At the DFT (r2SCAN) level, the B<sub>C</sub>-Ga<sub>Si</sub> associate in 4H-silicon carbide (4H polytype, charge 0, on the C site with 4 Si at 1.89 Å and the Si site with 4 C at 1.89 to 1.90 Å, atom: Si with 3 C at 1.87 to 1.91 Å and 1 B at 1.92 Å, 1.9 Å from the defect) shows a Bader charge of Si (ground state) of 2.65 e and a change in the Bader charge of Si (from the perfect crystal) of -0.12 e.